Computed values

With DFT (r2SCAN), we obtain for BaBi2O6Sr in P21 a root-mean-square displacement of barium atoms along a at 298 K of 0.099 Å, a u_rms(Ba) along b at 298 K of 0.102 Å, an rms displacement of Ba along c at 298 K of 0.099 Å, a root-mean-square displacement of strontium atoms along a at 298 K of 0.095 Å, a u_rms(Sr) along b at 298 K of 0.093 Å and an rms displacement of Sr along c at 298 K of 0.103 Å.

Calculations on Gd5O12Ru2 in C2/m with DFT (r2SCAN) yield a root-mean-square displacement of gadolinium atoms along a at 298 K of 0.063 Å, a u_rms(Gd) along b at 298 K of 0.067 Å, an rms displacement of Gd along c at 298 K of 0.064 Å, a root-mean-square displacement of ruthenium atoms along a at 298 K of 0.055 Å, a u_rms(Ru) along b at 298 K of 0.057 Å and an rms displacement of Ru along c at 298 K of 0.059 Å.

With r²SCAN+rVV10, we obtain for Cl8Hg2PdRb2 in C2/m a root-mean-square displacement of rubidium atoms along a at 298 K of 0.144 Å, a u_rms(Rb) along b at 298 K of 0.170 Å, an rms displacement of Rb along c at 298 K of 0.162 Å, a root-mean-square displacement of mercury atoms along a at 298 K of 0.136 Å, a u_rms(Hg) along b at 298 K of 0.213 Å and an rms displacement of Hg along c at 298 K of 0.163 Å.

With DFT (r2SCAN), we obtain for MgFe6Ge6 in P6/mmm an rms displacement of Mg along c at 298 K of 0.106 Å, a r.m.s. amplitude of thermal vibration of Mg transverse to the c-axis at T = 298 K of 0.114 Å, an rms displacement of Fe along c at 298 K of 0.066 Å, a r.m.s. amplitude of thermal vibration of Fe transverse to the c-axis at T = 298 K of 0.068 Å, an rms displacement of Ge along c at 298 K of 0.066 Å and a r.m.s. amplitude of thermal vibration of Ge transverse to the c-axis at T = 298 K of 0.081 Å.

Calculations on CsK2O8P2Sc in P-3m1 with DFT (r2SCAN) yield an rms displacement of P along c at 298 K of 0.079 Å, a r.m.s. amplitude of thermal vibration of P transverse to the c-axis at T = 298 K of 0.068 Å, an rms displacement of O along c at 298 K of 0.128 Å and a r.m.s. amplitude of thermal vibration of O transverse to the c-axis at T = 298 K of 0.114 Å.

With r²SCAN+rVV10, we obtain for Ag3As2K3 in R-3m an rms displacement of K along c at 298 K of 0.166 Å, a r.m.s. amplitude of thermal vibration of K transverse to the c-axis at T = 298 K of 0.164 Å, an rms displacement of Ag along c at 298 K of 0.140 Å, a r.m.s. amplitude of thermal vibration of Ag transverse to the c-axis at T = 298 K of 0.127 Å, an rms displacement of As along c at 298 K of 0.112 Å and a r.m.s. amplitude of thermal vibration of As transverse to the c-axis at T = 298 K of 0.131 Å.

With r²SCAN+rVV10, we obtain for P6S18Zn4 in C2/m a root-mean-square displacement of zinc atoms along a at 298 K of 0.132 Å, a u_rms(Zn) along b at 298 K of 0.125 Å, an rms displacement of Zn along c at 298 K of 0.151 Å, a root-mean-square displacement of phosphorus atoms along a at 298 K of 0.111 Å, a u_rms(P) along b at 298 K of 0.120 Å and an rms displacement of P along c at 298 K of 0.125 Å.

Calculations on KBaB5O9 in P21/c with DFT (r2SCAN) yield a root-mean-square displacement of potassium atoms along a at 298 K of 0.107 Å, a u_rms(K) along b at 298 K of 0.144 Å, an rms displacement of K along c at 298 K of 0.117 Å, a root-mean-square displacement of barium atoms along a at 298 K of 0.088 Å, a u_rms(Ba) along b at 298 K of 0.098 Å and an rms displacement of Ba along c at 298 K of 0.104 Å.

Calculations on Hf6NO in R-3 with DFT (r2SCAN) yield an rms displacement of Hf along c at 298 K of 0.061 Å, a r.m.s. amplitude of thermal vibration of Hf transverse to the c-axis at T = 298 K of 0.061 Å, an rms displacement of O along c at 298 K of 0.066 Å, a r.m.s. amplitude of thermal vibration of O transverse to the c-axis at T = 298 K of 0.070 Å, an rms displacement of N along c at 298 K of 0.063 Å and a r.m.s. amplitude of thermal vibration of N transverse to the c-axis at T = 298 K of 0.067 Å.

With DFT (r2SCAN), we obtain for Ag2ScGaS4 in I-4 an rms displacement of S along c at 298 K of 0.140 Å and a r.m.s. amplitude of thermal vibration of S transverse to the c-axis at T = 298 K of 0.131 Å.

With DFT (r2SCAN), we obtain for Ga2O3 in P63/mmc an rms displacement of Ga along c at 298 K of 0.076 Å, a r.m.s. amplitude of thermal vibration of Ga transverse to the c-axis at T = 298 K of 0.061 Å, an rms displacement of O along c at 298 K of 0.072 Å and a r.m.s. amplitude of thermal vibration of O transverse to the c-axis at T = 298 K of 0.070 Å.

Calculations on FeIrO6Sc in P-31c with r²SCAN+U yield an rms displacement of O along c at 298 K of 0.075 Å and a r.m.s. amplitude of thermal vibration of O transverse to the c-axis at T = 298 K of 0.071 Å.

Calculations on BaCuSeTe2Y in Cmcm with r²SCAN+rVV10 yield a root-mean-square displacement of copper atoms along a at 298 K of 0.160 Å, a u_rms(Cu) along b at 298 K of 0.126 Å, an rms displacement of Cu along c at 298 K of 0.122 Å, a root-mean-square displacement of tellurium atoms along a at 298 K of 0.094 Å, a u_rms(Te) along b at 298 K of 0.093 Å and an rms displacement of Te along c at 298 K of 0.097 Å.

With DFT (r2SCAN), we obtain for BiMg2O6P in Pnma a root-mean-square displacement of bismuth atoms along a at 298 K of 0.075 Å, a u_rms(Bi) along b at 298 K of 0.076 Å, an rms displacement of Bi along c at 298 K of 0.081 Å, a root-mean-square displacement of magnesium atoms along a at 298 K of 0.088 Å, a u_rms(Mg) along b at 298 K of 0.078 Å and an rms displacement of Mg along c at 298 K of 0.072 Å.

With r²SCAN+U, we obtain for Ag2CrF7Ni weberite a root-mean-square displacement of silver atoms along a at 298 K of 0.122 Å, a u_rms(Ag) along b at 298 K of 0.140 Å, an rms displacement of Ag along c at 298 K of 0.156 Å, a root-mean-square displacement of nickel atoms along a at 298 K of 0.083 Å, a u_rms(Ni) along b at 298 K of 0.089 Å and an rms displacement of Ni along c at 298 K of 0.095 Å.

Calculations on Ag2BaF2Se2Sr in P4mm with DFT (r2SCAN) yield an rms displacement of Se along c at 298 K of 0.109 Å, a r.m.s. amplitude of thermal vibration of Se transverse to the c-axis at T = 298 K of 0.102 Å, an rms displacement of F along c at 298 K of 0.115 Å and a r.m.s. amplitude of thermal vibration of F transverse to the c-axis at T = 298 K of 0.107 Å.

With DFT (r2SCAN), we obtain for YCu3O2(SeO3)2Cl in Pmmn a root-mean-square displacement of selenium atoms along a at 298 K of 0.085 Å, a u_rms(Se) along b at 298 K of 0.081 Å, an rms displacement of Se along c at 298 K of 0.079 Å, a root-mean-square displacement of chlorine atoms along a at 298 K of 0.268 Å, a u_rms(Cl) along b at 298 K of 0.210 Å and an rms displacement of Cl along c at 298 K of 0.135 Å.

Calculations on B6GdH24K3 in P21/c with DFT (r2SCAN) yield a root-mean-square displacement of potassium atoms along a at 298 K of 0.201 Å, a u_rms(K) along b at 298 K of 0.198 Å, an rms displacement of K along c at 298 K of 0.205 Å, a root-mean-square displacement of gadolinium atoms along a at 298 K of 0.139 Å, a u_rms(Gd) along b at 298 K of 0.133 Å and an rms displacement of Gd along c at 298 K of 0.140 Å.

Calculations on ZnMoO4 in P21/c with DFT (r2SCAN) yield a root-mean-square displacement of zinc atoms along a at 298 K of 0.105 Å, a u_rms(Zn) along b at 298 K of 0.104 Å, an rms displacement of Zn along c at 298 K of 0.113 Å, a root-mean-square displacement of molybdenum atoms along a at 298 K of 0.098 Å, a u_rms(Mo) along b at 298 K of 0.092 Å and an rms displacement of Mo along c at 298 K of 0.110 Å.

With DFT (r2SCAN), we obtain for margarosanite (Ca2O9PbSi3) a root-mean-square displacement of calcium atoms along a at 298 K of 0.088 Å, a u_rms(Ca) along b at 298 K of 0.093 Å, an rms displacement of Ca along c at 298 K of 0.090 Å, a root-mean-square displacement of lead atoms along a at 298 K of 0.099 Å, a u_rms(Pb) along b at 298 K of 0.108 Å and an rms displacement of Pb along c at 298 K of 0.082 Å.

Calculations on SrMnGe2O6 in C2/c with r²SCAN+U yield a root-mean-square displacement of strontium atoms along a at 298 K of 0.100 Å, a u_rms(Sr) along b at 298 K of 0.078 Å, an rms displacement of Sr along c at 298 K of 0.085 Å, a root-mean-square displacement of manganese atoms along a at 298 K of 0.084 Å, a u_rms(Mn) along b at 298 K of 0.081 Å and an rms displacement of Mn along c at 298 K of 0.077 Å.

Calculations on NiC2N4H2 in Pnnm with DFT (r2SCAN) yield a root-mean-square displacement of nickel atoms along a at 298 K of 0.097 Å, a u_rms(Ni) along b at 298 K of 0.082 Å, an rms displacement of Ni along c at 298 K of 0.107 Å, a root-mean-square displacement of carbon atoms along a at 298 K of 0.106 Å, a u_rms(C) along b at 298 K of 0.091 Å and an rms displacement of C along c at 298 K of 0.109 Å.

Calculations on CaO6SnW in P-31c with DFT (r2SCAN) yield an rms displacement of Ca along c at 298 K of 0.082 Å, a r.m.s. amplitude of thermal vibration of Ca transverse to the c-axis at T = 298 K of 0.096 Å, an rms displacement of Sn along c at 298 K of 0.094 Å, a r.m.s. amplitude of thermal vibration of Sn transverse to the c-axis at T = 298 K of 0.069 Å, an rms displacement of W along c at 298 K of 0.095 Å and a r.m.s. amplitude of thermal vibration of W transverse to the c-axis at T = 298 K of 0.067 Å.

With r²SCAN+U, we obtain for BaFeO8S2 in P-1 a root-mean-square displacement of sulfur atoms along a at 298 K of 0.084 Å, a u_rms(S) along b at 298 K of 0.083 Å, an rms displacement of S along c at 298 K of 0.095 Å, a root-mean-square displacement of oxygen atoms along a at 298 K of 0.114 Å, a u_rms(O) along b at 298 K of 0.113 Å and an rms displacement of O along c at 298 K of 0.124 Å.

With DFT (r2SCAN), we obtain for CaFS2Sc in P4/nmm an rms displacement of F along c at 298 K of 0.104 Å and a r.m.s. amplitude of thermal vibration of F transverse to the c-axis at T = 298 K of 0.089 Å.

With r²SCAN+rVV10, we obtain for SbSrZn in C2/m a root-mean-square displacement of strontium atoms along a at 298 K of 0.096 Å, a u_rms(Sr) along b at 298 K of 0.117 Å, an rms displacement of Sr along c at 298 K of 0.112 Å, a root-mean-square displacement of zinc atoms along a at 298 K of 0.110 Å, a u_rms(Zn) along b at 298 K of 0.113 Å and an rms displacement of Zn along c at 298 K of 0.124 Å.

Calculations on F7GeY in P21 with DFT (r2SCAN) yield a root-mean-square displacement of yttrium atoms along a at 298 K of 0.073 Å, a u_rms(Y) along b at 298 K of 0.073 Å, an rms displacement of Y along c at 298 K of 0.070 Å, a root-mean-square displacement of germanium atoms along a at 298 K of 0.070 Å, a u_rms(Ge) along b at 298 K of 0.072 Å and an rms displacement of Ge along c at 298 K of 0.067 Å.

With DFT (r2SCAN), we obtain for MgO4Ru in P2/c a root-mean-square displacement of oxygen atoms along a at 298 K of 0.080 Å, a u_rms(O) along b at 298 K of 0.079 Å and an rms displacement of O along c at 298 K of 0.075 Å.

Calculations on F6TiV in R-3 with r²SCAN+U yield an rms displacement of Ti along c at 298 K of 0.077 Å, a r.m.s. amplitude of thermal vibration of Ti transverse to the c-axis at T = 298 K of 0.085 Å, an rms displacement of V along c at 298 K of 0.079 Å, a r.m.s. amplitude of thermal vibration of V transverse to the c-axis at T = 298 K of 0.086 Å, an rms displacement of F along c at 298 K of 0.122 Å and a r.m.s. amplitude of thermal vibration of F transverse to the c-axis at T = 298 K of 0.124 Å.

With DFT (r2SCAN), we obtain for B6Ba7NbO18 in R-3 an rms displacement of O along c at 298 K of 0.104 Å and a r.m.s. amplitude of thermal vibration of O transverse to the c-axis at T = 298 K of 0.114 Å.

With DFT (r2SCAN), we obtain for RuSb in Pnma a root-mean-square displacement of ruthenium atoms along a at 298 K of 0.067 Å, a u_rms(Ru) along b at 298 K of 0.092 Å, an rms displacement of Ru along c at 298 K of 0.074 Å, a root-mean-square displacement of antimony atoms along a at 298 K of 0.077 Å, a u_rms(Sb) along b at 298 K of 0.071 Å and an rms displacement of Sb along c at 298 K of 0.075 Å.

With DFT (r2SCAN), we obtain for M-NbNdO4 a root-mean-square displacement of neodymium atoms along a at 298 K of 0.072 Å, a u_rms(Nd) along b at 298 K of 0.064 Å, an rms displacement of Nd along c at 298 K of 0.073 Å, a root-mean-square displacement of niobium atoms along a at 298 K of 0.072 Å, a u_rms(Nb) along b at 298 K of 0.074 Å and an rms displacement of Nb along c at 298 K of 0.065 Å.